At the r²SCAN+rVV10 level, Ba3Te2Se in #71 shows a bandgap pressure coefficient α_P of -56.0 meV/GPa, a calculated bandgap volume deformation potential α_V of 1.94 eV, a calculated volume deformation potential of the minimum direct band gap of 2.13 eV and a bulk modulus B of 34.6 GPa.

According to r2SCAN, Ta3O7F in #65 has a bandgap pressure coefficient α_P of 9.7 meV/GPa, a calculated bandgap volume deformation potential α_V of -2.46 eV, a calculated volume deformation potential of the minimum direct band gap of -3.28 eV and a bulk modulus B of 255 GPa.

According to r2SCAN, RuYCaSrO6 in #7 has a bandgap pressure coefficient α_P of -2.9 meV/GPa, a calculated bandgap volume deformation potential α_V of 0.44 eV, a calculated volume deformation potential of the minimum direct band gap of 0.35 eV, a d ln M/d ln V of 0.10 and a bulk modulus B of 151 GPa.

According to r2SCAN, Ga2GeSe in #122 has a bandgap pressure coefficient α_P of 109 meV/GPa, a calculated bandgap volume deformation potential α_V of -6.48 eV, a calculated volume deformation potential of the minimum direct band gap of -6.48 eV and a bulk modulus B of 59.7 GPa.

In the lab, Hf3N4 (phase not stated) shows a bulk modulus of 227 GPa. At the r2SCAN level, Hf3N4 in C2/m shows a bandgap pressure coefficient α_P of -19.9 meV/GPa, a calculated bandgap volume deformation potential α_V of 4.13 eV, a calculated volume deformation potential of the minimum direct band gap of 4.45 eV and a bulk modulus B of 207 GPa.

At the r2SCAN level, half-Heusler SnNiTh shows a bandgap pressure coefficient α_P of -14.5 meV/GPa, a calculated bandgap volume deformation potential α_V of 1.52 eV, a calculated volume deformation potential of the minimum direct band gap of 1.37 eV and a bulk modulus B of 105 GPa.

According to r2SCAN, AgPO4 in #15 has a bandgap pressure coefficient α_P of 72.0 meV/GPa, a calculated bandgap volume deformation potential α_V of -2.05 eV, a calculated volume deformation potential of the minimum direct band gap of -2.07 eV and a bulk modulus B of 28.5 GPa.

At the r²SCAN+rVV10 level, SrAg2C2O6 in #147 shows a bandgap pressure coefficient α_P of 60.2 meV/GPa, a calculated bandgap volume deformation potential α_V of -2.42 eV, a calculated volume deformation potential of the minimum direct band gap of -2.59 eV and a bulk modulus B of 40.2 GPa.